Computed values

When an Al atom (in C2H6Al; bonded to 2 C, and to 3 Mo of the surface) of the adsorbed product of the step AlHMe2 → AlMe2* + H* on bare Mo(110) slab (θ = 0.89 nm⁻²) is calculated with PBEsol ΔSCF on r²SCAN+rVV10 geometries (remark: not checked against measurements; the product may have lower forms), the core-level Al 2p3/2 binding-energy shift (relative to Al bonded to H and 2 C in gaseous AlHMe2, after adding the adsorbate-free surface's work function) is -2.74 eV.